Calculated properties

Compound & Space group & System & Method & Computed band gap [eV] & lab value \\
\hline
RuPSe & No. 14 & at 3 gigapascals & N12-SX & 0.92 & - \\
Al$_3$As$_2$Sb & No. 156 & - & HSE06 & 1.36 & - \\
Mg$_2$CdZnO$_4$ (magnesium cadmium zinc oxide) & No. 160 & +2% axial strain in the [0001] direction & LDA (VWN) & 1.36 & - \\
Ba2MgB2O6 & C2/m & - & HSE06 & 6.75 & - \\
MgYAu2Hg2 & P-3m1 & - & mBEEF & 0.00 & - \\
Bi$_2$Se$_2$IBr & No. 6 & +1.6% axial strain in the [001] direction & r2SCAN+D4 & 1.53 & - \\
intermetallic ZrRuIr$_6$ & No. 123 & - & OFR2 & 0.00 & - \\
CsRb$_3$AuBr$_3$ (cesium rubidium gold bromide) & No. 38 & - & r2SCAN & 3.77 & - \\
Hf$_3$S$_2$Se$_2$Te$_2$ & No. 156 & - & HSE06+D3(BJ) & 0.00 & - \\
BaMg$_2$SbBi & No. 156 & - & WC & 0.74 & - \\
CdZn$_2$S$_2$Se & No. 44 & - & HSE06 & 2.30 & - \\
Ga$_2$Al$_2$PAs$_3$ & No. 160 & - & r2SCAN & 1.59 & - \\
V2GaC & P63/mmc & - & HISS & 0.00 & - \\
TaNb$_2$Se$_6$H$_3$ & No. 8 & - & HSE06+D3(BJ) & 1.76 & - \\
Ba$_2$YK$_5$S$_6$ (barium yttrium potassium sulfide) & No. 12 & - & PBEsol & 1.33 & - \\
CaZn$_3$SeTe$_3$ & No. 160 & at 2 gigapascals & HSE06 & 2.39 & - \\
CaGeO$_3$ & No. 221 & cell parameters taken from CaSiO$_3$ & r2SCAN50 & 9.36 & - \\
ScIrSi (scandium iridium silicide) & No. 189 & - & HSE06 & 0.00 & - \\
In$_3$Al$_2$AsSb$_4$ & No. 160 & biaxially strained by -1% in the (10-10) plane & r2SCAN & 0.00 & - \\
intermetallic ScLaYAg & No. 99 & - & optPBE-vdW & 0.00 & - \\
YPd & Cmcm & - & PBEsol & 0.00 & - \\
TaPtGa & F-43m & - & LDA & 0.91 & - \\
intermetallic TiCuAl$_2$ & No. 123 & - & HSE06 & 0.00 & - \\
HfSe$_3$ (hafnium selenide) & No. 11 & -1.5% axial strain in the [010] direction & HISS & 1.14 & unstrained HfSe3 (ZrSe3 type, P21/m): optical gap 1.02 eV (diffuse reflectance spectroscopy) \\